HfTe (P$\bar{6}$m2) by GAM (remark: doubtful: it relaxed to a cell whose proportions differ from the given one's by over 8%) → lowest optical phonon frequency at Γ (imaginary shown as negative) 168.2 cm⁻¹
hafnium diphosphide (HfP$_{2}$) (P4/nmm) by OFR2 → cell volume per atom 16.2 Å3/atom